Computed values

With r2SCAN, we obtain for the orthorhombic ScMnNi2P2(010) surface (Pmc2_1) (t_film = 20.6 Å) (remark: doubtful) a vacuum work function of 3.06 eV.
With r2SCAN+rVV10, we obtain for a sheet of rhombohedral GeBi2Te4 (R3m) (2-layer slab) (remark: doubtful) an IP of 4.26 eV.
Calculations on monoclinic In3Ga3Sb5As (Cm) with PET-MAD-S 1.6 (machine-learned potential) yield an atomic volume of 30.8 Å³/atom.
With PBEsol, we obtain for a (010) film of Nb2As3P (about 8 Å thick (on the ordered crystal's own axes), with Bi for the outermost As) an electronic DOS in a window of about ±0.2 eV centered on the Fermi energy of 0.516 states/eV per atom.
With PET-OMat-S (machine-learned potential), we obtain for the (111) surface of L12 Ni3Fe (Pm-3m) (8.1 Å film) a surface formation energy of 2.09 J/m^2.
Calculations on the Cs2SnI6 double perovskite(111) surface (t_film = 20.0 Å) with PET-MAD-S 1.6 (machine-learned potential) yield a surface formation energy of 0.07 J/m^2.
With revPBE, we obtain for a vanadium substitutional in W (1-in-32 replacement) an electronic DOS in a window of about ±0.4 eV centered on the Fermi energy of 0.440 states/eV per atom.
Calculations on orthorhombic HfTi2V2N5 (Immm) with PET-MAD-S 1.6 (machine-learned potential) yield an atomic volume of 9.7 Å³/atom.
With PBE, we obtain for the rhombohedral BaPbSSe(11-20) surface (R3m) (t_film = 9.0 Å) an average nearest-neighbour interatomic distance of 2.845 Å, a distance between the top and bottom atomic planes of the slab of 7.029 Å and a shortest nearest-neighbor distance of 2.711 Å.
With PBEsol, we obtain for the monoclinic AgGaSeTe(010) surface (Cm) (t_film = 4.0 Å) (remark: doubtful: the cells may differ in a second way, such as a distortion that only some of them made, so their differences needn't come from the stated change) a surface formation energy of 0.36 J/m^2.
Calculations on tetragonal CuAl4 (I4/m) with EAM (force field) yield an atomic volume of 14.4 Å³/atom.
With PBE, we obtain for the rhombohedral ZrTaCN(11-20) surface (R3m) (t_film = 9.6 Å) an average nearest-neighbour interatomic distance of 2.157 Å, a distance between the top and bottom atomic planes of the slab of 8.051 Å and a shortest nearest-neighbor distance of 2.064 Å.
Calculations on the orthorhombic CoWP(001) surface (Pnma) (t_film = 6.7 Å) with PET-OMAD-S (machine-learned potential) yield a surface formation energy of 2.66 J/m^2.
With PBEsol, we obtain for the (10-10) surface of KSnAs (P63mc) (3.6 Å film) an IP of 4.32 eV.
With r2SCAN, we obtain for the (110) surface of YCu (Pm-3m) (14.7 Å film) (remark: doubtful: it includes the strain energy of another functional's geometry) a surface formation energy of 1.17 J/m^2.
Calculations on monoclinic ScAl2N3 (Cm) with PBE (remark: doubtful: it includes the strain energy of another functional's geometry) yield a ΔHf of -1.46 eV per atom.